Computed values

## bare copper(110), reaction [C4H9S]* + MoCl5 → Cl* + [C4H9S]MoCl4 at a full inhibitor layer of butanethiol (bound by BuSH → C4H9S* + ½ H2; 5.6 per nm²), less one molecule per cell,, at a gas pressure of 10 Pa, in a 1.08 nm² simulation cell
transition-state theory on rev-vdW-DF2//r2SCAN+rVV10 results
remark: not checked against measurements; from a constrained structure, not a true saddle; the adsorbed precursor is ionized, so this holds only at about one per cell; the top may be a constrained point on the way into the layer; with estimated vibrations
log10 of net reaction events per site per second at 250 °C, disregarding competing reactions: 1.0
log10 of net reaction events per site per second at 400 °C, disregarding competing reactions: 3.3
log10 of net reaction events per site per second at 550 °C, disregarding competing reactions: 2.6